Within HISS, interstitial H near the interface of amorphous Y2O3 on amorphous SiO2 (1.3 Å into the amorphous SiO2 from interface 1, bonded to 1 O at charge +1, bonded to 1 Si at charge -1) (remark: one site in one model; includes a wider rearrangement of the stack; not converged with the cell's size; the same calculation in HSE06 missed its lab check) is found to have an E(+1/-1) − E_V, with E_V of amorphous Y₂O₃ of 3.69 eV.